Calculated properties

- (11-20) rhombohedral TaNb₂C₂ surface (R-3m, #166), film thickness 4.7 Å: DFT (r2SCAN) γ_surf 3.30 J m⁻²